[RPBE + a Boltzmann size-effect model] V₃B₂ [P4/mbm, no. 127], averaged over orientations, single crystal with fully diffuse surfaces (remark: not checked against measurements; its bulk resistivity comes from a calculation that missed its lab check): square-wire resistivity at 295 K (5 nm wide) = 40.2 μΩ cm, square-wire resistivity at 295 K (10 nm wide) = 25.5 μΩ cm, square-wire resistivity at 295 K (20 nm wide) = 17.9 μΩ cm, square-wire resistivity at 295 K (50 nm wide) = 13.5 μΩ cm
[RPBE on r2SCAN+rVV10 geometries] Hf/1H-MoSe₂ monolayer with one upper-face Se monovacancy (one Hf atom, no substrate) (remark: not checked against measurements; from below, a trap on the path costs more to leave; the highest hop lies on one face, not in the crossing; assumes that the spin changes freely; leaving the opening costs more): barrier to pass through the sheet from where it lands (from above) = 4.07 eV
[r2SCAN+rVV10] initially clean a-InGaZnO₄ after O → 2 Cl exchange at 3.4 O sites per nm², 1.16 nm² cell (remark: a rebuilt layer, which a real surface needn't reach; one patch of a glass that a learned potential made): mean Bader charge before the modification (surface Ga bonded to 1 Cl of the added atoms) = 1.90 e, mean Bader charge after the modification (surface Ga bonded to 1 Cl of the added atoms) = 1.86 e, mean length of the intact back bonds to O before the modification (surface Ga bonded to 1 Cl of the added atoms) = 1.884 Å, mean length of the intact back bonds to O after the modification (surface Ga bonded to 1 Cl of the added atoms) = 1.851 Å
[rev-vdW-DF2] surface reaction RuH(PF₂)(PF₃)₂_ads → RuH(PF₃)₂_ads + PF₂_ads over Ru(0001) (remark: the saddle has no imaginary mode on a rigid slab; an earlier saddle may be higher): Ru-P distance in the transition state (breaking bond) = 3.74 Å, net Bader charge on the adsorbate in the transition state = -0.31 e, zero-point correction to the forward barrier = -0.04 eV
[DFT-HSE06] interstitial O near the a-HfO₂/a-SiO₂ interface, 0.7 Å into the amorphous SiO2 from interface 2, bonded to 1 Hf + 1 Si at charge 0, bonded to 2 Hf + 1 Si at charge -2 (remark: one site in one model; its depth differs with its charge): net spin moment (charge state -2) = 0.00 μB, length of the O atom's shortest bond, to Si (charge state -2) = 1.616 Å, intrinsic atomic orbital (IAO) charge of the O atom (charge state -2) = -0.85 e
[scalar-relativistic r2SCAN] an isolated pair of neutral Os and Au atoms, lowest electronic state found, the interaction energy over the bare nuclei's repulsion (remark: not checked against measurements; lacks spin-orbit coupling, which matters here): screening function (2 Å apart) = 1.08e-05, screening function (2.2 Å apart) = -4.49e-05, screening function (2.4 Å apart) = -6.58e-05
[DFT-r2SCAN] amorphous oxide with a metal composition of In:Ga:Zn = 1:3:2, O atom (bonded to 1 Ga and 2 Zn; 3.18 Å from the defect) at an O vacancy holding one H (charge -1; as H on metal; the missing O was bonded to 3 Ga; nearest metals Ga at 1.4 Å, In at 2.1 Å, Zn at 2.4 Å, Ga at 3.3 Å and Ga at 3.4 Å) (remark: such values missed their lab check; a learned potential made the glass; metals trap two of the electrons, and in HSE06 such forms are almost never as stable as charge +1): quadrupole coupling C_Q of ¹⁷O = 5.78 MHz, field-gradient asymmetry η = 0.54
[DD-r2SCAN] HZO [Pc, no. 7], oxygen–oxygen defect pair (Oᵢ–Oᵢ), an ordered alloy, in its lowest form at each charge (remark: not checked against measurements): relaxation volume (charge 0) = 11.9 Å³, slope of the formation energy with tensile biaxial strain in the (001) plane (charge 0) = -102 meV/%, slope of the formation energy with tensile strain under uniaxial stress along [100] (charge 0) = -60 meV/%